{"formula": "HfO2/SiO2 on strained Si0.75Ge0.25(001) lattice-matched in plane to Si", "case": "interstitial H (charge -1; 1.3 Å into the amorphous SiO2 from the Si0.75Ge0.25/SiO2 interface at the channel's lower face; nearest its centre are H at 0.0 Å, Si at 1.5 Å and H at 2.3 Å) in a stack", "xc": "PBEsol on HSE06 geometries", "remark": "atoms' shifts narrowly missed their lab check; one small model of the interface; the alloy is an ordered stand-in", "defect-induced Si 2p core-level binding energy shift (initial-state approximation, single atom at 3.2 Å from the defect centre, lower-valued of 2 groups there) [eV]": -0.30, "defect-induced ΔE_B(Si 2p) (initial state, one atom 3.2 Å from the defect center, higher of 2 distinct values there) [eV]": -0.11, "defect-induced Si 2p BE shift in the initial-state approximation (one atom, 3.4 Å from the defect center) [eV]": -0.19, "defect-induced O 1s BE shift in the initial-state approximation (one atom, 3.5 Å from the defect center) [eV]": -0.08, "defect-induced O 1s BE shift in the initial-state approximation (one atom, 3.6 Å from the defect center) [eV]": -0.07, "defect-induced O 1s BE shift in the initial-state approximation (one atom, 3.7 Å from the defect center) [eV]": -0.13}
{"formula": "amorphous In-Ga oxide (In:Ga = 1:5)", "case": "O atom (bonded to 3 Ga; 2.96 Å from the defect) at an O vacancy holding one H (charge -1; as H on metal; the missing O was bonded to 1 In and 2 Ga; nearest metals Ga at 1.7 Å, In at 1.9 Å, Ga at 2.1 Å, Ga at 3.1 Å and Ga at 3.6 Å)", "xc": "DFT (r2SCAN)", "remark": "such values missed their lab check; a learned potential made the glass; metals trap two of the electrons, and in HSE06 such forms are almost never as stable as charge +1", "¹⁷O quadrupolar coupling constant C_Q [MHz]": 4.87, "η (EFG)": 0.44}
{"formula": "Ge(100)-(2×1), with one SH and one H on each dimer, and every SH on the same side of the row", "case": "band of the antisymmetric C-H stretch of CH3 bonded to Si (6 modes per cell) at the reacting site after the step S-H* + SiMe3(NMe2) → S-SiMe3* + HNMe2, 1.3 nm² cell", "xc": "DFT (PBEsol)", "remark": "the product may have lower forms", "d_avg of the bonds involved in the stretching mode [Å]": 1.103}
{"formula": "shorted capacitor of polar (Pca21) Hf0.5Zr0.5O2 (001) on Ti-ended TiN(111) and under RuAl(110)", "case": "8 cation planes thick, ordered alloy, rock-salt TiN and CsCl-type RuAl strained to fit the film, abrupt single-domain model, polarization counted from cubic fluorite, polarized away from the top interface", "xc": "r2SCAN+rVV10", "remark": "not checked against measurements; the film became distorted at an interface", "polarization along the film normal for the mid-film structure at zero electric field, with respect to cubic fluorite [μC/cm²]": 43.8, "electric flux density at the center of the film [μC/cm²]": 40.8, "ε_zz at the film center (relative to bulk at the same in-plane lattice) [%]": 0.3, "bulk ⟨Δz⟩ (mean out-of-plane polar cation–anion offset) [Å]": 0.29}
{"formula": "short-circuited Ru(0001)/Pca2_1-HfO2(111)/Ru(0001) heterostructure", "case": "6 cation planes thick, hcp Ru strained to fit the film, abrupt single-domain model, polarization counted from cubic fluorite, with 1 O added for each outermost cation at its top interface, polarized away from the top interface", "xc": "RPBE on r2SCAN+rVV10 geometries", "remark": "not checked against measurements", "out-of-plane internal field E_int in the film (positive if parallel to the polarization) [MV/cm]": -4.0}
{"formula": "Ga-Zn-O in the amorphous phase (Ga:Zn at. ratio 2:1)", "case": "O atom (bonded to 3 Ga; 3.50 Å from the defect) at an O vacancy (charge 0; the missing O was bonded to 2 Ga and 1 Zn; nearest metals Ga at 1.4 Å, Ga at 1.6 Å, Zn at 2.4 Å, Ga at 3.1 Å and Ga at 3.3 Å)", "xc": "LAK on r2SCAN geometries", "remark": "such values missed their lab check; a learned potential made the glass", "¹⁷O quadrupolar coupling constant C_Q [MHz]": 4.80}
{"formula": "ABC-type thermal ALD of Mo on Mo(111) (A = MoCp(CO)2(NO), B = O3, C = H2)", "case": "doses: 10 Pa for 2 s then 100 Pa for 10 s then 100 Pa for 10 s, with 5 s purges", "xc": "a mean-field microkinetic model on RPBE//rev-vdW-DF2 (worse than guessing on published processes)", "remark": "this model missed its lab check; the precursor already loosens a ligand as it lands; the model has no sink for the precursor's carbon, so any that stays limits growth; saturation is unsure, as dense layers rebuild the surface; the window has gaps; near this end, the outcome rests on a by-product's vapour pressure, which is very unsure; near this end, the cycles swing, perhaps falsely, and their mean is taken", "lower limit of the ALD temperature window (scanned from 50 to 400 °C) [°C]": 325}
{"formula": "wurtzite GaN", "case": "substitutional F on the N site paired with substitutional Mn on the Ga site, charge +2, spin 2, about Cs symmetry, nucleus: Ga with 4 N at 1.93 to 1.95 Å, 3.25 Å from the atom with the most spin, mean of 2 alike", "xc": "r2SCAN on HSE06 geometries", "remark": "the isotropic part lacks core polarization; in a test radical the isotropic part was over 25% off the all-electron value", "A_iso(⁶⁹Ga) [MHz]": 19.8, "b(⁶⁹Ga) (axial hf term, A∥ = a + 2b) [MHz]": 1.34}
{"formula": "Ga-Zn-O in the amorphous phase (Ga:Zn at. ratio 5:1)", "case": "H atom (neighbours Ga at 1.57 Å (which has 3 O); nearest O at 2.26 and 2.42 Å) at an O vacancy with one H 2.5 Å away (charge 0; as H on metal; the missing O was bonded to 2 Ga and 1 Zn; the metals nearest to the vacant site are Ga at 1.7 Å, Ga at 1.8 Å, Zn at 2.4 Å, Ga at 2.9 Å and Ga at 3.1 Å)", "xc": "LAK on r2SCAN geometries", "remark": "not checked against measurements; a learned potential made the glass; this form is never the stable one in HSE06", "isotropic part of the ¹H hyperfine tensor [MHz]": 3.1, "weakest principal hyperfine coupling to the hydrogen-1 nucleus [MHz]": 1.2, "¹H A-tensor principal value (middle by absolute value) [MHz]": 1.7, "¹H hyperfine coupling tensor principal component (largest in magnitude) [MHz]": 6.4}
{"formula": "HfZrO4", "sg": "Pc", "case": "Y on Zr's site next to interstitial H, net spin 1 μB at charge -1 and 0 μB at charge -2, in a metastable form at charge -1", "xc": "hybrid DFT (HSE06)", "remark": "one charge is never the lowest (negative U); such values missed their lab check", "reorganisation energy λ for q = -1, starting at the q = -2 equilibrium geometry [eV]": 1.78, "Huang–Rhys factor on the q = -1 potential energy surface, starting from the q = -2 structure": 70, "energy of the effective phonon mode at charge -1, 1D configuration coordinate for the -1/-2 transition [meV]": 23, "reorganisation energy λ for q = -2, starting at the q = -1 equilibrium geometry [eV]": 2.55, "Huang–Rhys factor on the q = -2 potential energy surface, starting from the q = -1 structure": 74, "energy of the effective phonon mode at charge -2, 1D configuration coordinate for the -1/-2 transition [meV]": 32}
{"formula": "zincblende InP", "case": "substitutional O on the P site paired with a vacant In site, charge -2, C3v symmetry, local vibrational mode: the 2nd highest of 2, in a phonon gap", "xc": "DFT (r2SCAN)", "remark": "its lab check passed, but had no case like this; the cell may be too small", "isotopic shift in harmonic frequency when the defect's ¹⁶O is replaced by ¹⁸O [cm⁻¹]": -10.5}
{"formula": "splitting of Si(OH)2F-OH at its Si-O bond by H2PO4⁻ dissolved in water", "case": "3 added explicit waters, c(etchant) = 1 mol/L, associative path instead of the lowest path located", "xc": "ωB97M-V/SMD//B3LYP-D4", "remark": "this method missed its lab check", "Gibbs free energy barrier at 25 °C (largest rise from the reactants or any preceding minimum) [kJ mol⁻¹]": 34.2}
{"formula": "bare bixbyite Y2O3(111)", "case": "Cl atom (in Cl3Hf; bonded to Hf) of reacted HfCl4 (split into Cl3Hf (on O and Y) and Cl (on Y)), coverage 0.52 per nm²", "xc": "r2SCAN ΔSCF on r2SCAN+rVV10 geometries", "remark": "its lab check passed, but had no case like this; other products may be lower", "Cl 2p3/2 BE (vs. E_vac of the adsorbate-free surface, one-point calibration to experiment) [eV]": 202.60}
{"formula": "monoclinic HfO2", "sg": "P21/c", "case": "substitutional Ag on the Hf site, charge +2, spin 1/2, about C1 symmetry, nucleus: Ag with 6 O at 1.95 to 2.10 Å, part of the defect, 2.84 Å from the atom with the most spin", "xc": "hybrid DFT (HSE06)", "remark": "transition-metal guests' couplings missed their lab check", "weakest principal component of the silver-107 hyperfine interaction [MHz]": 3.26, "second-strongest principal component of the silver-107 hyperfine interaction [MHz]": 3.61, "¹⁰⁷Ag HFC tensor eigenvalue with the largest absolute value [MHz]": 4.05, "A_iso,cp(¹⁰⁷Ag) [MHz]": 0.09}
{"formula": "Zr substituting for one N atom in the first atomic plane of the N-terminated (10-11) surface of TaN in the ε phase", "case": "Zr does not stay on-site when relaxed", "xc": "rev-vdW-DF2", "remark": "this method missed its lab check on pure metals; reference state: metastable, as a structure with a displaced host atom lies over 1 eV lower", "solute segregation energy (zero at the corresponding site 4.8 Å deep, negative where this site is more stable) [eV]": -8.04}
{"formula": "2H-AlN", "case": "substitutional Ti on the Al site paired with substitutional Y on the Al site, charge -1, spin 1, about Cs symmetry, nucleus: Al with 4 N at 1.83 to 1.91 Å, 3.17 Å from the atom with the most spin, mean of 2 alike", "xc": "DD-PBE0 on HSE06 geometries", "remark": "the isotropic part lacks core polarization", "²⁷Al Fermi contact coupling A_iso [MHz]": 5.33, "axial part b of the aluminum-27 hyperfine interaction (A∥ = A_iso + 2b) [MHz]": 0.60}
{"formula": "gaseous MnCp(CO)(PH3)⁺", "case": "cation of: carbonyl(cyclopentadienyl)(phosphine)manganese", "xc": "ωB97M-V//ωB97X-D3(BJ)", "remark": "a ground state's spin is unsure", "spin degeneracy of the electronic ground state": 6}
{"formula": "Al2Pt", "sg": "Fm-3m", "case": "vacancy-mediated Si diffusion, Al-site substitutional–vacancy pair, vacancy also on the Al site", "xc": "optB86b-vdW on r2SCAN geometries", "remark": "not checked against measurements; activation energies built on it missed their lab check", "activation energy for migration in three dimensions [eV]": 1.34, "highest transition-state energy among the impurity hops, referenced to the ground-state impurity–vacancy complex [eV]": 1.34}
{"formula": "a-In–Ga–Zn–O with cation ratio In:Ga:Zn = 5:1:6", "case": "O atom (bonded to 1 In, 1 Ga and 2 Zn; 3.76 Å from the defect) at interstitial H (charge -1; as a hydroxyl; nearest metals Zn at 2.3 Å, In at 2.5 Å, Ga at 2.8 Å, In at 3.0 Å and Zn at 3.2 Å)", "xc": "HSE06 on r2SCAN geometries", "remark": "such values missed their lab check; a learned potential made the glass; it may ionize in a larger cell; metals trap two of the electrons, and in HSE06 such forms are almost never as stable as charge +1; includes a lasting rearrangement of the glass; the sign means little, as η is near 1", "¹⁷O quadrupolar coupling constant C_Q [MHz]": 2.16}
{"formula": "parallel bilayer of GaSe-type AlS on GaS in AbbA BccB stacking", "case": "sites labeled bottom to top, uppercase for anions and lowercase for cations, strained to the same lattice parameter", "xc": "rev-vdW-DF2 with spin-orbit coupling", "remark": "not checked against measurements", "calculated E_g [eV]": 1.83}
{"formula": "AlH(CH3)* → AlH* + CH3* on aluminum-terminated D0₂₃-phase ZrAl3(110)", "xc": "rev-vdW-DF2", "remark": "this method missed its lab check", "activation barrier relative to the adsorbed reactant [eV]": 0.54}
{"formula": "an O vacancy with added NH near the interface of SiO2 on Si(001) (model 2)", "case": "0.2 Å into the amorphous SiO2 from interface 1", "xc": "hybrid DFT (HSE06)", "remark": "one site in one model; not checked against measurements", "binding energy (positive if bound) relative to a free NH radical, charge 0 before and after [eV]": 6.31, "binding energy relative to the gas-phase NH radical (positive when bound), Fermi energy at the VBM of Si [eV]": 6.31, "energy released on binding a free NH radical, Fermi level at the middle of the Si band gap [eV]": 6.31, "NH binding energy vs. the free radical, positive when bound, E_F at the Si CBM [eV]": 6.31}
{"formula": "HfB2", "sg": "P6/mmm", "case": "vacancy-mediated Cr diffusion, Hf-site substitutional–vacancy pair, vacancy also on the Hf site", "xc": "RPBE on r2SCAN geometries", "μ(Cr) at the transition state [μ_B]": 1.42}
{"formula": "cubic GaAs", "case": "substitutional Be on the Ga site paired with a vacant As site, charge +1, spin 1/2, about Cs symmetry, nucleus: Ga with 3 As at 2.45 to 2.46 Å, with the most spin", "xc": "hybrid DFT (HSE06)", "remark": "this charge is never the stable one; the isotropic part lacks core polarization", "smallest-magnitude principal value of the ⁶⁹Ga hyperfine tensor [MHz]": 825, "intermediate-magnitude principal value of the ⁶⁹Ga hyperfine tensor [MHz]": 826, "principal value of A(⁶⁹Ga) with the greatest magnitude [MHz]": 1043}